Within DFT (LDA), the (100) face of CoB in Pnma, #62 (5.1 Å thick) (remark: doubtful: it includes the strain energy of another functional's geometry) is found to have a surface energy of 3.95 J/m^2. Within r2SCAN+rVV10, the (100) surface of ZrO2 in Pca21 (5.3 Å film) (remark: doubtful: the cells may differ in a second way, such as a distortion that only some of them made, so their differences needn't come from the stated change) is found to have a surface energy of 1.56 J/m^2. When ZrO2 (phase not stated) is measured, the mean surface energy is 0.6 J/m². The (11-20) face of Ga2Al3As5 in Cm, #8 (8.0 Å thick) was studied in SCAN (remark: doubtful: it includes the strain energy of another functional's geometry), where its surface energy equals 0.81 J/m^2. The (11-20) face of CuPt-ordered InGaSb2 in R3m, #160 (9.1 Å thick) was studied in DFT (r2SCAN), where its surface energy equals 0.45 J/m^2. The (010) surface of Pb3S2Se in Immm (9.0 Å film) was studied in DFT (LDA) (remark: doubtful: it includes the strain energy of another functional's geometry), where its surface energy equals 0.37 J/m^2. The (100) face of HfWO4 in P21, #4 (9.8 Å thick) was studied in rSCAN (remark: doubtful: it includes the strain energy of another functional's geometry), where its surface energy equals 1.39 J/m^2. Within MEAM (force field), the (10-10) face of PdNi in R-3m, #166 (3.8 Å thick) is found to have a surface energy of 1.49 J/m^2. Within DFT (PBEsol), the (0001) face of Zr3CN in R-3, #148 (15.8 Å thick) is found to have a surface energy of 2.96 J/m^2.